First-principles data

We ran r2SCAN+rVV10 on the (01-12) surface plane of Pd3Pb3Bi4 (R-3, rhombohedral) and found that its surface energy σ is 0.67 J/m2.
We ran r2SCAN on the (11-1) surface plane of Ta4Rh9Pt7 (Pm, monoclinic) and found that its surface energy σ is 2.29 J/m2.
We ran r2SCAN+rVV10 on the (001) surface plane of Cs2Mg2CdS4 (Ibam, orthorhombic) (remark: may be polar) and found that its surface energy σ is 1.10 J/m2.
We ran r2SCAN on the (01-11) surface plane of Rb3Sc8S12 (P-3m1, trigonal) and found that its surface energy σ is 0.47 J/m2.
We ran r2SCAN on the (112) surface plane of scheelite strontium tungstate (I41/a, tetragonal) and found that its surface energy σ is 0.64 J/m2.
We ran r2SCAN on the (331) surface plane of Ir2GaAl (Fm-3m, cubic) and found that its surface energy σ is 1.85 J/m2.
When the (100) surface plane of Nb3Ni6Al2 (Im-3m, cubic) (no spin) is calculated with r2SCAN, the surface energy σ is 2.50 J/m2.
When the (100) surface plane of CaScHf3N5 (C2/m, monoclinic) is calculated with r2SCAN, the surface energy σ is 1.60 J/m2.
When the (310) surface plane of In4AsP3 (P-43m, cubic) is calculated with r2SCAN+rVV10, the surface energy σ is 0.96 J/m2.
When the (111) surface plane of MgAgAs-type LuPtSb is calculated with r2SCAN (remark: may be polar), the surface energy σ is 1.51 J/m2.
We ran r2SCAN+rVV10 on the (001) surface plane of Ir4Si3As2Te3 (Pc, monoclinic) and found that its surface energy σ is 1.09 J/m2.
When the (110) surface plane of NbZnGaAl (I-4m2, tetragonal) is calculated with r2SCAN, the surface energy σ is 1.93 J/m2.
When the (11-20) surface plane of B2AsP (P3m1, trigonal) is calculated with r2SCAN, the surface energy σ is 1.45 J/m2.
When the (001) surface plane of TlAgMgHgSe4 (I-4, tetragonal) is calculated with r2SCAN (remark: may be polar), the surface energy σ is 0.51 J/m2.
We ran r2SCAN on the (110) surface of B6AsP5 (C2) (remark: may be polar) and found that its surface energy σ is 2.00 J/m2.
We ran r2SCAN on the (10-11) surface plane of dinickel silicide (P-3m1, trigonal) (no spin) (remark: perhaps lowered by a distortion) and found that its surface energy σ is 1.75 J/m2.
When the (101) surface plane of In7Ga8Al16IrO48 (P1, triclinic) is calculated with r2SCAN, the surface energy σ is 0.63 J/m2.
We ran r2SCAN on the (01-11) surface plane of Pt7IrO15F (P32, trigonal) and found that its surface energy σ is 1.66 J/m2.
We ran r2SCAN on the (10-10) surface plane of Gd5Rh11 (P3m1, trigonal) and found that its surface energy σ is 1.74 J/m2.
When the (101) surface plane of orthorhombic lanthanum gallate is calculated with r2SCAN (remark: perhaps lowered by a distortion), the surface energy σ is 1.41 J/m2.
When the (010) surface of Sr10As2Se7 (Pnnm) is calculated with r2SCAN, the surface energy σ is 0.54 J/m2.
When the (111) surface of NaAlSe2 (Cc) is calculated with r2SCAN (remark: may be polar), the surface energy σ is 0.39 J/m2.
We ran r2SCAN+rVV10 on the (221) surface plane of RuSbI (P213, cubic) (remark: may be polar) and found that its surface energy σ is 1.16 J/m2.
When the (001) surface plane of Ba2Ac3O2N3 (I4/mmm, tetragonal) is calculated with r2SCAN+rVV10, the surface energy σ is 0.40 J/m2.
When the (110) surface plane of Na7Li (Fm-3m, cubic) is calculated with r2SCAN, the surface energy σ is 0.27 J/m2.
We ran LDA on the (001) surface plane of Hf3ZrO6 (Cmm2, orthorhombic) and found that its surface energy σ is 1.61 J/m2.
We ran r2SCAN on the (310) surface plane of Zr5Ge2 (C2/c, monoclinic) and found that its surface energy σ is 1.86 J/m2.
When the (302) surface plane of PtGeSe (P213, cubic) is calculated with r2SCAN, the surface energy σ is 1.25 J/m2.
We ran r2SCAN on the (331) surface of Li2NiAl (F-43m) (no spin) and found that its surface energy σ is 1.03 J/m2.
When the (111) surface plane of RuSi2 (C2/m, monoclinic) is calculated with r2SCAN, the surface energy σ is 1.75 J/m2.
When the (010) surface plane of BaNiO2 (Pnma, orthorhombic) (no spin) is calculated with r2SCAN+rVV10, the surface energy σ is 0.91 J/m2.
We ran r2SCAN on the (112) surface plane of sodium molybdate (Pnma, orthorhombic) and found that its surface energy σ is 0.43 J/m2.